First-principles data

crystal, case, functional, remark, shift of the vacuum level by the adsorbate (relative to the adsorbate-free surface) [eV]
α-cristobalite SiO₂(101) surface with 4.9 single silanol groups per nm², "reacted CH2 (turned into CH3 (with H from the slab, on O)), coverage 0.61 per nm²", r²SCAN on r²SCAN+rVV10 geometries, other products may be lower, -0.14
OH-terminated Si(111) (one OH per surface Si atom), "adsorbed product of the step O-H* + MoO2Cl2 → O-MoO2Cl* + HCl, coverage 0.87 per nm²", r²SCAN on r²SCAN+rVV10 geometries, an idealized termination; the product may have lower forms, 0.43